First-principles data

metathesis reaction WOF₄ + AlH₃ → WH(O)F₃ + AlH₂F in the gas phase / CCSD(T)//ωB97X-D3(BJ) (remark: not checked against measurements) / reaction enthalpy at 298 K -59.8 kJ/mol
amorphous indium zinc oxide with an atomic In:Zn ratio of 1:3, O atom (bonded to 2 In and 2 Zn; 3.40 Å from the defect) at an O vacancy (charge 0; the missing O was bonded to 1 In and 3 Zn; nearest metals Zn at 1.4 Å, Zn at 1.8 Å, In at 2.0 Å, Zn at 2.5 Å and Zn at 3.1 Å) / HSE06 on r2SCAN geometries (remark: such values missed their lab check; a learned potential made the glass; the structure isn't a minimum in HSE06) / quadrupole coupling C_Q of ¹⁷O -1.93 MHz
α-AlF₃(01-12) + 1 AlF₃, ligand transfer F* + SiCl4 → Cl* + SiFCl3, which hands Cl to the added Al atom (originally bonded to 5 F), 1.92 nm² cell / HSE06-D3(BJ)//r2SCAN+rVV10 (remark: not checked against measurements) / adsorption energy before reaction (negative if bound) -0.67 eV / reaction energy (from the separated reactants to the adsorbed products, before desorption) -0.43 eV / reaction energy (from the separated reactants to the separated products, in the surface's lowest form found) -0.21 eV
amorphous Al2O3 between W(110) electrodes with 6.2 more O per nm², Al atom (bonded to 5 O at 1.80 to 1.93 Å; 3.0 Å into the amorphous Al2O3 from the electrode's outer plane) in a stack / PBEsol ΔSCF on r2SCAN geometries (remark: atoms' shifts narrowly missed their lab check; one small model of the interface; the stack has a lower, rebuilt form; the oxide's binding energies are probably too high) / core-level Al 2p binding energy (from the Fermi level, calibrated to one measured line) 74.90 eV
amorphous oxide with a metal composition of In:Ga:Zn = 4:2:3, O atom (neighbours Zn at 1.89 Å (which has 3 O), Zn at 1.99 Å (4 O), Zn at 2.09 Å (4 O), In at 2.17 Å (5 O); 2.84 Å from the defect) at an O vacancy holding one H (charge +1; as H on metal; the missing O was bonded to 1 In, 1 Ga and 1 Zn; nearest metals Ga at 1.8 Å, In at 2.1 Å, Zn at 2.4 Å, In at 3.2 Å and Zn at 3.3 Å) / LAK ΔSCF on r2SCAN geometries (remark: not checked against measurements; a learned potential made the glass; without the cell's charged background, about 0.2 eV higher per unit of positive charge) / core-level O 1s binding-energy shift (relative to its element's mean in the defect-free film) 0.09 eV
CH2CNH adsorbed on Ni-terminated δ-Ni2Si(100) (axes b < a < c) / RPBE//rev-vdW-DF2 (remark: the same calculation in rev-vdW-DF2 missed its lab check) / adsorption energy (negative if bound) -1.22 eV / formation energy (against CH4(g), NH3(g) and H2(g)) 3.21 eV
amorphous InGaZnO4, In atom (with a share of the trapped electrons; neighbours O at 2.10, 2.17, 2.31 and 2.33 Å; nearest metal Zn at 2.57 Å; 1.66 Å from the defect) at an O vacancy (charge 0; the missing O was bonded to 3 In and 1 Zn; nearest metals In at 1.7 Å, Zn at 1.7 Å, In at 2.3 Å, In at 2.6 Å and Ga at 3.6 Å) / HSE06 ΔSCF on r2SCAN geometries (remark: not checked against measurements; a learned potential made the glass) / core-level In 3d binding-energy shift (relative to its element's mean in the defect-free film) -0.39 eV
SiF₃CH₃/Mo(110) / optB88-vdW//rev-vdW-DF2 (remark: the same calculation in rev-vdW-DF2 missed its lab check) / adsorption energy (negative if bound) -0.41 eV / formation energy (against CH4(g), SiH4(g), HF(g) and H2(g)) -4.43 eV
CaCu5-type LaCu5 (space group P6/mmm), r2SCAN structure / PBEsol + Boltzmann transport with a constant relaxation time (remark: the same calculation in r2SCAN missed its lab check on Hall coefficients for a constant mean free path; a component's sign depends on the scattering that is assumed; so anisotropic that a polycrystal's value can lie far from the mean) / ordinary weak-field Hall coefficient at 295 K (negative if electron-like) (field along a) 0.583 ×10⁻¹⁰ m³/C / ordinary weak-field Hall coefficient at 295 K (negative if electron-like) (field along c) -9.79 ×10⁻¹⁰ m³/C / ordinary weak-field Hall coefficient at 295 K (negative if electron-like) (averaged over directions) -2.87 ×10⁻¹⁰ m³/C
fcc Rh(100) with one adsorbed O atom per cell, 116 Å² surface cell / DFT-r2SCAN (remark: not checked against measurements) / fraction of reflected electrons that keep their in-plane wavevector 0.75 / fraction of electrons reflected into another band 0.33
amorphous Si₃N₄ with surface densities of 4.3 NH₂ and 4.3 NH per nm², RuO4 adsorbed on a full inhibitor layer of butanal (bound by butanal → C4H8O*; 0.9 per nm²), 1.16 nm² cell / transition-state theory on HSE06-D3(BJ)//r2SCAN+rVV10 (remark: not checked against measurements; one patch of a glass that a learned potential made; the slab has a lower form; with estimated vibrations) / Arrhenius activation energy of molecular desorption (250 °C) 0.62 eV / log10 of the rate constant of molecular desorption in s⁻¹ (150 °C) 8.0 / log10 of the rate constant of molecular desorption in s⁻¹ (250 °C) 9.5 / log10 of the rate constant of molecular desorption in s⁻¹ (350 °C) 10.4
gaseous SiHI2, name: diiodosilyl radical / ωB97X-D3(BJ) / harmonic wavenumber (mode 1 of 6 in ascending order) 83 cm-1 / harmonic wavenumber (mode 2 of 6 in ascending order) 346 cm-1 / harmonic wavenumber (mode 3 of 6 in ascending order) 428 cm-1 / harmonic wavenumber (mode 4 of 6 in ascending order) 578 cm-1 / harmonic wavenumber (mode 5 of 6 in ascending order) 717 cm-1 / harmonic wavenumber (mode 6 of 6 in ascending order) 2213 cm-1